AuSm3O6 (P-1)
functional: r²SCAN
high-frequency relative permittivity: 4.75
phonon contribution to the static permittivity: 12.2
refractive index n: 2.18
linear birefringence: 0.307
R (below E_g): 0.137
electronic polarizability volume: 19.2 Å³ per formula unit

PtIn6Si2O9 (Fm-3m), electrons
functional: r2SCAN + spin-orbit coupling
absolute Seebeck coefficient S(T = 300 K) at doping level N = 1e+18 cm⁻³: -470 uV/K
absolute Seebeck coefficient S(T = 300 K) at doping level N = 1e+19 cm⁻³: -276 uV/K
absolute Seebeck coefficient S(T = 300 K) at doping level N = 1e+20 cm⁻³: -108 uV/K
absolute Seebeck coefficient S(T = 300 K) at doping level N = 1e+21 cm⁻³: -29 uV/K

BaSrZn2O2Te2 (P3m1)
functional: r²SCAN
atomic volume: 24.7 Å^3/atom

In5As3Se3 (Pmm2)
functional: r2SCAN + spin-orbit coupling
remark: The undoped crystal's own electrons and holes change the coefficient by 10 μV/K or more up to 10¹⁹ per cm³ at 600 K and up to 10¹⁹ at 900 K, and the second set's often at heavier doping and lower temperature too. Those values, of which some even have their sign reversed, hang on the gap, and on giving electrons and holes the same relaxation time. r2SCAN usually makes a gap too narrow. HSE06 gives these bands a gap of 0.85 eV
intrinsic carrier density at room temperature: 1.8e+15 cm^-3
intrinsic carrier density at 600 K: 2.9e+17 cm^-3
intrinsic carrier density at 900 K: 2e+18 cm^-3

MnBaKO4 (Pnma), calculated at 300 K
functional: r2SCAN+U
κ_L: 0.74 W/mK
isotopically pure κ_ph: 0.75 W/mK
lattice thermal conductivity κ_L for 100 nm grains: 0.70 W/mK
lattice component of thermal diffusivity: 0.37 mm²/s
volumetric heat capacity at constant volume: 2.02 MJ/(m³ K)
heat-capacity-weighted anharmonic linewidth (% of frequency): 7.4

MoW2AlO8 (P2/c)
functional: HSE
high-frequency relative permittivity: 6.11
refractive index n: 2.47
linear birefringence: 0.156
R (below E_g): 0.180
electronic polarizability volume: 19.5 Å³ per formula unit

PtBiSe (P213)
functional: r²SCAN
Eliashberg coupling constant λ: 0.47
share of the total EPC constant due to the three lowest-frequency phonon branches: 12 %
superconducting transition temperature: 0.59 K
anisotropic T_c: 0.67 K
superconducting transition temperature from the McMillan formula: 0.69 K
superconducting transition temperature from the Allen–Dynes formula: 0.70 K
measured: PtBiSe (C2, Pa-3): superconducting temperature 1.45 K

paraelectric Sn2P2S6, CB electrons
functional: r2SCAN + spin-orbit coupling
absolute Seebeck coefficient S(T = 600 K) at doping level N = 1e+18 cm⁻³: -586 uV/K
absolute Seebeck coefficient S(T = 600 K) at doping level N = 1e+19 cm⁻³: -388 uV/K
absolute Seebeck coefficient S(T = 600 K) at doping level N = 1e+20 cm⁻³: -194 uV/K
absolute Seebeck coefficient S(T = 600 K) at doping level N = 1e+21 cm⁻³: -56 uV/K

LaNiCu4 (P-6m2)
functional: r²SCAN
ρ (I ∥ a) at room temperature: 32 μΩ cm
ρ (I ∥ c) at room temperature: 13 μΩ cm

Al2CO (I-42d)
functional: r²SCAN
ω_LO,max: 944 cm^-1

LaO(NO3) (Pcca)
functional: r2SCAN+rVV10
square root of the a-axis mean-square displacement of La at 298 K: 0.072 Å
√⟨u_b²⟩ of La at 298 K: 0.093 Å
root mean square atomic displacement (La, ∥ c, 298 K): 0.072 Å
square root of the a-axis mean-square displacement of N at 298 K: 0.115 Å
√⟨u_b²⟩ of N at 298 K: 0.093 Å
root mean square atomic displacement (N, ∥ c, 298 K): 0.124 Å

Zr3Gd4O12 (P-1), calculated at 300 K
functional: r²SCAN
phonon frequency below which 50% of the heat is carried for a grain size of 100 nm: 58 cm^-1
phonon frequency below which 90% of the heat is carried for a grain size of 100 nm: 201 cm^-1

Cd3O2Cl2 (P21/c)
functional: r²SCAN
ω_LO,max: 546 cm^-1

Ta2NdRbO7 (P4/mmm), valence-band holes
functional: r2SCAN + spin-orbit coupling
absolute Seebeck coefficient S(T = 600 K) at doping level N = 1e+18 cm⁻³: 778 uV/K
absolute Seebeck coefficient S(T = 600 K) at doping level N = 1e+19 cm⁻³: 580 uV/K
absolute Seebeck coefficient S(T = 600 K) at doping level N = 1e+20 cm⁻³: 382 uV/K
absolute Seebeck coefficient S(T = 600 K) at doping level N = 1e+21 cm⁻³: 196 uV/K

Al2Sr2SiO7 (P21)
functional: r²SCAN
square root of the a-axis mean-square displacement of Sr at 298 K: 0.079 Å
√⟨u_b²⟩ of Sr at 298 K: 0.084 Å
root mean square atomic displacement (Sr, ∥ c, 298 K): 0.084 Å
square root of the a-axis mean-square displacement of Al at 298 K: 0.071 Å
√⟨u_b²⟩ of Al at 298 K: 0.066 Å
root mean square atomic displacement (Al, ∥ c, 298 K): 0.066 Å

LiSmCu2P2 (P-3m1), electrons
functional: HSE
absolute Seebeck coefficient S(T = 900 K) at doping level N = 1e+18 cm⁻³: -14 uV/K
absolute Seebeck coefficient S(T = 900 K) at doping level N = 1e+19 cm⁻³: -15 uV/K
absolute Seebeck coefficient S(T = 900 K) at doping level N = 1e+20 cm⁻³: -20 uV/K
absolute Seebeck coefficient S(T = 900 K) at doping level N = 1e+21 cm⁻³: -39 uV/K

ZnIn2Te2Se2 (P1)
functional: r2SCAN+rVV10
atomic volume: 30.1 Å^3/atom

Ga4AsP3 (P-43m), calculated at 300 K
functional: r²SCAN
cubic anharmonicity of the forces at classical thermal amplitudes as a percentage of the harmonic term: 16
four-phonon scattering as a percentage of all scattering of heat-carrying phonons: 9
tunnelling contribution as a percentage of thermal conductivity: 0.00

Cu2SO4 (Fddd), CB electrons
functional: HSE06 + spin-orbit coupling
absolute Seebeck coefficient S(T = 600 K) at doping level N = 1e+18 cm⁻³: -562 uV/K
absolute Seebeck coefficient S(T = 600 K) at doping level N = 1e+19 cm⁻³: -365 uV/K
absolute Seebeck coefficient S(T = 600 K) at doping level N = 1e+20 cm⁻³: -179 uV/K
absolute Seebeck coefficient S(T = 600 K) at doping level N = 1e+21 cm⁻³: -51 uV/K

ZnSO4·H2O (C2/c), valence-band holes
functional: HSE06 + spin-orbit coupling
absolute Seebeck coefficient S(T = 600 K) at doping level N = 1e+18 cm⁻³: 750 uV/K
absolute Seebeck coefficient S(T = 600 K) at doping level N = 1e+19 cm⁻³: 552 uV/K
absolute Seebeck coefficient S(T = 600 K) at doping level N = 1e+20 cm⁻³: 356 uV/K
absolute Seebeck coefficient S(T = 600 K) at doping level N = 1e+21 cm⁻³: 175 uV/K

Ba2SiSe5 (Cm)
functional: r2SCAN and r2SCAN+rVV10
static dielectric constant κ: 13.0

Ga5CuS8 (P-42m), CB electrons
functional: r2SCAN + spin-orbit coupling
highest power factor normalised by the relaxation time at room temperature: 4.6 ×10¹⁰ W/(m K² s)
highest power factor normalised by the relaxation time at 600 K: 16 ×10¹⁰ W/(m K² s)
highest power factor normalised by the relaxation time at 900 K: 33 ×10¹⁰ W/(m K² s)

SrSiP2 (I-42d)
functional: r²SCAN
maximum longitudinal piezoelectric coefficient e_33*: 0.90 C m⁻²
max. longitudinal piezo coefficient d: 18.4 pC/N
largest shear piezoelectric strain coefficient: 72.2 pC/N
magnitude of d_h: 0.0 pC/N
maximum longitudinal piezoelectric voltage coefficient g_33*: 108 mV m/N
maximum piezoelectric coupling k² for the thickness mode: 6.2 %

Tb2Te4O11 (C2/c)
functional: r²SCAN
ω_LO,max: 817 cm^-1